Simulation summary

Within PET-OMat-S (machine-learned potential), hexagonal Fe$_{6}$GaGe in P$\bar{6}$m2, #187 is found to have a formation energy of -0.11 eV/atom.

tetragonal La$_{2}$MnCo$_{3}$As$_{4}$ in P$\bar{4}$m2, #115 was studied in r2SCAN (remark: doubtful), where its density of states within about 0.2 eV of the Fermi level equals 0.486 states/eV per atom.

Within HSE06+D3(BJ), rhombohedral SnNBr in R$\bar{3}$m, #166 is found to have a computed band gap of 1.78 eV.

Within vdW-DF2, orthorhombic MnFeCo$_{3}$Ni$_{3}$ in Cccm, #66 is found to have a volume of 12.0 Å³/atom.

Within r2SCAN, orthorhombic Ti$_{2}$PdAuGa$_{4}$ in Amm2, #38 is found to have a density of states within about 0.2 eV of the Fermi level of 0.667 states/eV per atom.

Within AM05, orthorhombic Zr$_{2}$IrAu in Pmc2$_{1}$, #26 (on the lattice of Zr2NiAu) is found to have a density of states within about 0.2 eV of the Fermi level of 0.642 states/eV per atom.

triclinic Y$_{2}$SnTe$_{4}$ in P1, #1 (P1 order) was studied in HSE06, where its volume equals 35.3 Å³/atom.

Within PBEsol, K2HgSiTe4 in I-42m (-0.75% uniaxial strain along [001]) is found to have a computed band gap of 0.62 eV.

Within PET-MAD-S 1.6 (machine-learned potential), rhombohedral In$_{7}$GaAs$_{5}$Sb$_{3}$ in R3m, #160 is found to have a formation energy of -0.31 eV/atom.

Within PET-OMAD-S (machine-learned potential), trigonal BaLuP$_{2}$O$_{8}$ in P$\bar{3}$m1, #164 (+2% biaxial strain in the (0001) plane) is found to have a volume of 15.8 Å³/atom.

tetragonal Y$_{3}$Ru$_{2}$In in P4/mmm, #123 (+2% uniaxial strain along [100]) was studied in r2SCAN, where its density of states within about 0.2 eV of the Fermi level equals 0.505 states/eV per atom, its energy relative to the unstrained cell equals 3.150 meV/atom and its uniaxial stress, positive in tension equals 2.322 GPa.

Within r2SCAN, MgNi2Ga in Pm-3m is found to have a density of states within about 0.4 eV of the Fermi level of 0.531 states/eV per atom.

Within PET-OMat-S (machine-learned potential), tetragonal CrMn$_{8}$ in I4/mmm, #139 is found to have a lowest optical phonon at the zone centre (negative if imaginary) of 135.0 cm⁻¹.

SiSe2 in P-3m1 was studied in PBEsol+D3(BJ), where its hole mass (harmonic mean over directions) equals 0.357 m_e.

Within HSE06, CaTaNO2 in No. 74 is found to have a formation energy of -2.44 eV/atom.

trigonal Pb$_{2}$Bi$_{2}$S$_{3}$Po$_{2}$ in P$\bar{3}$m1, #164 was studied in PET-MAD-S 1.6 (machine-learned potential) (remark: doubtful: it includes the strain energy of another functional's geometry), where its formation energy equals -0.44 eV/atom.

Within HSE06, cubic Cs$_{2}$PbF$_{6}$ in Fm$\bar{3}$m, #225 (remark: doubtful: it includes the strain energy of another functional's geometry) is found to have a formation energy of -2.47 eV/atom.

Within PBEsol, rhombohedral MgCd$_{2}$ZnTe$_{4}$ in R3m, #160 (-1.5% biaxial strain in the (0001) plane) is found to have a computed band gap of 0.83 eV.

Within HSEsol, orthorhombic Ca$_{2}$PtCuAl$_{4}$ in Amm2, #38 is found to have a computed band gap of 0.00 eV.

Within PET-OMAD-S (machine-learned potential), tetragonal Zn$_{2}$SnSiAs$_{4}$ in I$\bar{4}$, #82 is found to have a volume of 23.2 Å³/atom.

trigonal Pd$_{3}$ZrSSe$_{4}$ in P3m1, #156 was studied in HSE06 (remark: doubtful: it includes the strain energy of another functional's geometry), where its formation energy equals -0.55 eV/atom.

Sc6MgZnO2 in Fm-3m (+1.6% biaxial strain in the (110) plane) was studied in PBEsol+U, where its density of states within about 0.2 eV of the Fermi level equals 0.512 states/eV per atom.

cubic Mn$_{3}$Pt in Pm$\bar{3}$n, #223 was studied in r2SCAN (remark: not the ground state), where its density of states within about 0.2 eV of the Fermi level equals 0.688 states/eV per atom, its spin polarisation near the Fermi level equals -51.12 %, its shear modulus (Hill average) equals 50.18 GPa, its Young's modulus (Hill average) equals 132.6 GPa, its elastic constant C11 equals 228.0 GPa and its elastic constant C12 equals 71.31 GPa.

Pb2HFBr2 in P-4m2 was studied in PBEsol (remark: doubtful: it relaxed to a cell whose proportions differ from the given one's by over 8%), where its volume equals 21.2 Å³/atom.

Within r2SCAN, ScRuCuSn in F-43m is found to have a density of 8.334 g/cm³, a mean distance to the nearest neighbour of 2.770 Å, a lattice constant a of 6.396 Å and a mean distance from the Ru site to its 8 nearest neighbours of 2.770 Å.

monoclinic CaZn$_{5}$Se$_{6}$ in C2/m, #12 was studied in PBEsol, where its volume equals 19.7 Å³/atom.

monoclinic Lu$_{2}$SSe$_{2}$ in C2/m, #12 (C2/m order) was studied in HSE06, where its formation energy equals -2.12 eV/atom.

Within HSE06, orthorhombic Cu$_{3}$Ti in Pmmn, #59 is found to have a formation energy of -0.03 eV/atom.

tetragonal CaIrAl$_{4}$Si$_{2}$ in P4/mmm, #123 (+3.6% shear strain between [100] and [001]) was studied in SCAN, where its density of states within about 0.2 eV of the Fermi level equals 0.179 states/eV per atom.

orthorhombic Pb$_{6}$S$_{2}$SeTe$_{3}$ in Pmmm, #47 (-0.75% biaxial strain in the (001) plane) was studied in PBEsol, where its volume equals 29.9 Å³/atom.

Within PBEsol, tetragonal Hg$_{2}$Zn$_{5}$S$_{7}$ in I$\bar{4}$m2, #119 is found to have a volume of 20.8 Å³/atom.

PbZrO3 in R-3 was studied in PET-OMat-S (machine-learned potential), where its bulk modulus equals 36 GPa. Experimentally, PbZrO3 (orthorhombic (I), Pbam) has a bulk modulus of 154 GPa (K0' fixed at 4, Birch-Murnaghan fit, X-ray diffraction).